First-principles data

| compound | symmetry | system | functional | remark | result | measured |
|---|---|---|---|---|---|---|
| Co4Al3SiGe4 | I-42m | - | vdW-DF3-opt2 | - | density of states within about 0.4 eV of the Fermi level 0.626 states/eV per atom; energy of mixing from CoSiGe and CoAlGe in the P4/nmm structure -1.741 meV/atom | - |
| TaNb3Fe8 | R3m | Co at the Fe position (site 2 of 4), substitution level 1/32 | r2SCAN | - | lattice constant a 4.869 Å; lattice constant c 23.82 Å; mean distance from the doped site to its 6 nearest neighbours 2.431 Å; change in volume per atom -0.056 % | - |
| CaGeO3 perovskite | Pnma | Zn at the Ge position, substitution level 1/8 | LDA | doubtful: it includes the strain energy of another functional's geometry | substitution energy 4.23 eV | - |
| Ba2MgGa4Al3 | C222 | Pb substituting for Ga (site 3 of 3), 1 in 12 | PET-OMat-S (machine-learned potential) | - | substitution energy 0.30 eV | - |
| (001) perovskite ScVO3 surface | - | 10.0-Å-thick slab | GAM | - | largest spin moment on one atom 1.892 μB | - |
| YZn2Ge2 | Cmcm | (001) surface, 7.9 Å film | HSE06 | - | density of states within about 0.2 eV of the Fermi level 0.301 states/eV per atom | - |
| SrB6 | Pm-3m | Ca at the Sr position, substitution level 1/8 | r2SCAN | - | lattice constant a 4.184 Å; mean distance from the doped site to its 24 nearest neighbours 3.072 Å; change in volume per atom -0.459 % | - |
| Ta2SnO6 | C2/m | - | LDA | doubtful: it includes the strain energy of another functional's geometry | energy of formation -2.77 eV/atom | - |
| LaPdZn | Pnma | - | rev-vdW-DF2 | - | calculated band gap 0.00 eV | - |
| (100) ScCuOS surface | P4/nmm | 12.6-Å-thick slab | PBEsol | - | surface energy 0.95 J/m2 | - |
| LaSnSe | I4/mmm | - | HSE06 | doubtful: it includes the strain energy of another functional's geometry | energy of formation -1.50 eV/atom | - |
| NbZnGa | P4/nmm | (100) surface, 9.2 Å film | HSE06 | - | work function 4.33 eV | - |
| TaV2Si6 | C222 | neutral vacancy on the vanadium sublattice, supercell of 36 atoms | optB88-vdW | - | density of states within about 0.4 eV of the Fermi level 0.383 states/eV per atom | - |
| (100) SrIr2In2 surface | P4/nmm | 4.5-Å-thick slab | TASK | - | work function 2.70 eV | - |
| La4PtPd3 | Pmm2 | - | PBEsol | - | density of states within about 0.4 eV of the Fermi level 0.750 states/eV per atom; shear modulus (Hill average) 21.18 GPa; Young's modulus (Hill average) 58.36 GPa; Poisson's ratio (Hill average) 0.377; longitudinal speed of sound in a polycrystal 3.443 km/s; transverse speed of sound in a polycrystal 1.528 km/s | - |
| (110) CdSn3Te4 surface | P4/mmm | 9.3-Å-thick slab | HISS | doubtful | calculated band gap 0.69 eV | CdSn3Te4 (rock salt, Fm-3m): optical gap 0.8 eV (film, direct, optical transmittance) |